Calculated properties

Within DFT-PBE, a neutral oxygen vacancy (site 6 of 8) in Sn$_{4}$Si$_{3}$GeO$_{16}$ (#44) (24-site supercell, all Δμ = 0 relative to the elemental phases) (remark: doubtful) is found to have a formation energy of 3.8 eV.

Within r²SCAN+D3(BJ), the (010) surface of SrCl2 (Pnnm) (13.3 Å film) (remark: doubtful: it includes the strain energy of another functional's geometry) is found to have a surface energy γ of 0.4 J/m².

A 2D form of ordered Sn$_{0.5}$Ge$_{0.5}$Se (#26) (2-layer-thick film) was studied in rev-vdW-DF2 (remark: doubtful), where its EA equals 4.2 eV.

Within DFT-PBEsol, the (101) facet of Bi$_{2}$O$_{2}$Te (bismuth oxytelluride) (#139) (3.8-Å-thick slab) is found to have a VBM depth below vacuum of 4.6 eV.

Within DFT-PBE, the (100) surface of C54 TiSi2 (Fddd) (7.2 Å film) is found to have an electronic density of states near the Fermi level (within about 0.2 eV) of 0.670 states/eV per atom.

Within DFT-PBE, the (001) surface of MoGe2 (Pnma) (12.8 Å film) is found to have an electronic density of states near the Fermi level (within about 0.2 eV) of 0.369 states/eV per atom.

Mg2Y4Ni2CuAg (Amm2) was studied in PET-OMat-S (machine-learned potential), where its incompressibility equals 62 GPa.

tetragonal SrZrO3 (I4/mcm) was studied in r²SCAN+rVV10 (remark: doubtful: it includes the strain energy of another functional's geometry), where its formation energy per atom equals -3.7 eV/atom. In the lab, SrZrO3 (Pnma) shows a formation enthalpy of -1767.3 kJ/mol, or -3.6634 eV/atom (298 K).

a rutile tin dioxide(001) slab (#136) (8.0-Å-thick slab) was studied in rigid-ion Morse (force field), where its surface energy γ equals 2.6 J/m².

a Ni$_{2}$Cu(100) slab (#139) (6.2-Å-thick slab) was studied in DFT-PBE (remark: doubtful: it includes the strain energy of another functional's geometry), where its surface energy γ equals 2.0 J/m².

Within DFT (r2SCAN), a neutral lithium interstitial in rhombohedral iron(III) fluoride (#167) (+1.5% biaxial strain in the (0001) plane, 32-atom supercell) (remark: doubtful) is found to have a net spin magnetic moment per cell of 0.047 μB and a maximum local spin moment of 3.987 μB.

Within PET-OMat-S (machine-learned potential), a ZrTi$_{2}$N$_{2}$O(110) slab (#107) (8.7-Å-thick slab) is found to have a surface energy γ of 0.9 J/m².

a Mg$_{2}$Hg(100) slab (#62) (12.2-Å-thick slab) was studied in DFT-PBE, where its electronic density of states near the Fermi level (within about 0.2 eV) equals 0.335 states/eV per atom.

Substitutional boron on the gallium site in ordered Ga$_{0.5}$Al$_{0.5}$N (#156) (1 of 9 replaced) was studied in PBE0@PBE, where its computed widest gap in the density of states around E$_{F}$ equals 4.774 eV and its computed occupied-unoccupied gap equals 4.774 eV.

Within HSE06@PBE, the (110) facet of LuNbO$_{4}$ (lutetium niobate) (#141) (7.6-Å-thick slab) is found to have a computed band gap of 5.6 eV.

The (111) surface of Ni (Fm-3m) (14.0 Å film) was studied in WC (remark: doubtful: it includes the strain energy of another functional's geometry), where its surface energy γ equals 2.3 J/m². Measurements on Ni (Fm-3m) find a mean surface energy of 2.28 J/m² (crystal-vapor).